With rev-vdW-DF2, we obtain for the band of the antisymmetric Si-H stretch of SiH2 bonded to Cl and Si (one mode per cell) at the reacting site after the step SiH2Cl2(g) → SiH2Cl* + Cl* (at the two atoms of one dimer (bare Si and bare Si)) on Si(001)-2×1 with all other surface sites capped by H (2.4 nm² surface cell) (remark: the product may have lower forms) an average length of the bonds undergoing the stretching vibration of 1.495 angstrom.
Calculations on the band of the antisymmetric N-H stretch of weakly hydrogen-bonded NH2 bonded to Si (3 modes per cell) at the reacting site before the step N-H* + Hf(NEtMe)4 → N-Hf(NEtMe)3* + HNEtMe on (101) surface of α-cristobalite SiO2 with 4.9 NH2 groups per nm² (1.6 nm² surface cell) with PBEsol (remark: one of several forms of this termination) yield an average length of the bonds undergoing the stretching vibration of 1.021 angstrom.